Q: What does r2SCAN give for Al on Ge's site next to Bi on Ge's site in diamond-cubic Ge (Fd-3m) (at the measured lattice, charge 0, atom: Al with 3 Ge at 2.42 Å and 1 Bi at 2.68 Å, part of the defect)?
A: The ground-state Bader charge of Al is 1.80 e.

Task: estimate the r2SCAN on r2SCAN+rVV10 geometries result for an Al atom (in C2H6AlO; bonded to O and C, and to 2 O of the surface) of the adsorbed product of the step O-AlEt2* + H2O → O-AlEt(OH)* + C2H6 (earlier: AlEt3 monomer binds at O-H and loses Et as C2H6) on hydroxylated hexagonal La2O3(0001), with 10.0 OH per nm² (coverage 0.83 per nm²) (remark: one of several forms of this termination; the surface is metastable, as it has a lower form; the product may have lower forms; a little less sure, as it converged slowly).
Answer: Bader charge on core-ionised Al, counting the hole's positive charge 2.73 e and increase in the adsorbate's Bader electron population with the core hole (an overestimate of the charge transfer) 0.31